DFT results

tetragonal MnCuSrGe2 in I-4m2, No. 119 was studied in LDA, where its magnetic moment per atom equals 0.56 μB per atom.